Calculated properties

transition-state theory on r²SCAN+rVV10 predicts that the reaction Ru(tmm)(CO)3 → Ru(tmm)(CO)2* + CO (Ru(tmm)(CO)3 = tricarbonyl(trimethylenemethane)ruthenium) at a full inhibitor layer of trimethoxy(phenyl)silane (bound by SiPh(OMe)3 + H* → SiC8H11O2* + CH4O; 2.1 per nm²) on a-SiO<sub>2</sub> (4.1 OH/nm²) (1.45 nm² supercell, gas pressure 10 Pa) (remark: not checked against measurements; one patch of a glass that a learned potential made; the slab has a lower form; with estimated vibrations) has a log10 of the site-normalized net reaction rate in s⁻¹ at 150 °C, with competing channels neglected of -23.0, a log10 of the site-normalized net reaction rate in s⁻¹ at 250 °C, with competing channels neglected of -19.0 and a log10 of the site-normalized net reaction rate in s⁻¹ at 350 °C, with competing channels neglected of -16.2.
transition-state theory on optB88-vdW//r²SCAN+rVV10 gives the reaction [C6H4N3]* + Ru(tmm)(CO)3 → [C6H4N3]Ru(tmm)(CO)2* + CO (Ru(tmm)(CO)3 = tricarbonyl(trimethylenemethane)ruthenium) at a full inhibitor layer of benzotriazole (bound by benzotriazole + NH2* → C6H4N3* + NH3; 3.4 per nm²) on a-Si<sub>3</sub>N<sub>4</sub> with 4.3 NH<sub>2</sub>/nm² and 4.3 NH/nm² (1.16 nm² supercell, gas pressure 10 Pa) (remark: not checked against measurements; from a constrained structure, not a true saddle; its edge-sharing tetrahedra may be unusually reactive; one patch of a glass that a learned potential made; the final products' energy is unknown; the slab has a lower form; with estimated vibrations) a log10 of the site-normalized net reaction rate in s⁻¹ at 150 °C, with competing channels neglected of -38.5, a log10 of the site-normalized net reaction rate in s⁻¹ at 250 °C, with competing channels neglected of -31.2 and a log10 of the site-normalized net reaction rate in s⁻¹ at 350 °C, with competing channels neglected of -26.2.
transition-state theory on rev-vdW-DF2//r²SCAN+rVV10 gives the reaction Ru(EtCp)2 → C14H17Ru* + H* (by C-H scission; Ru(EtCp)2 = bis(ethylcyclopentadienyl)ruthenium) at a full inhibitor layer of butanethiol (bound by BuSH → C4H9* + S* + ½ H2; 2.7 per nm²) on pristine W(110) (1.48 nm² supercell, gas pressure 10 Pa) (remark: not checked against measurements; an unconfirmed saddle; assumes that the H is carried off; the inhibitors move aside, over an unknown barrier; with estimated vibrations) a log10 of the site-normalized net reaction rate in s⁻¹ at 150 °C, with competing channels neglected of -7.7, a log10 of the site-normalized net reaction rate in s⁻¹ at 250 °C, with competing channels neglected of -6.6 and a log10 of the site-normalized net reaction rate in s⁻¹ at 350 °C, with competing channels neglected of -5.8.
transition-state theory on r²SCAN+rVV10 gives the reaction BuPO3H2 → O2P(OH)Bu* + H* (by O-H scission; BuPO3H2 = butylphosphonic acid) on OH-terminated wz-CoO(0001), 5.7 bridge-bonded OH per nm², a model for cobalt's native oxide (1.40 nm² supercell, gas pressure 10 Pa) (remark: this method missed its lab check on sticking probabilities; an upper limit; no saddle was found) a log10 of the site-normalized net reaction rate in s⁻¹ at 150 °C, with competing channels neglected of 4.3, a log10 of the site-normalized net reaction rate in s⁻¹ at 250 °C, with competing channels neglected of 4.3, a log10 of the site-normalized net reaction rate in s⁻¹ at 350 °C, with competing channels neglected of 4.3 and a log10 of the site-normalized net reaction rate in s⁻¹ at 450 °C, with competing channels neglected of 3.8.